{"formula": "Ga4Se3S", "sg": "P3m1", "case": "+5.4% shear strain between [11-20] and [0001]", "xc": "PBE+D3(BJ)", "electron effective mass [m_e]": 0.13}
{"formula": "CsKTeCl6", "sg": "F-43m", "case": "+4.5% biaxial strain in (111), no Poisson relaxation", "xc": "DFT-PBE", "remark": "doubtful", "electron effective mass [m_e]": 0.78}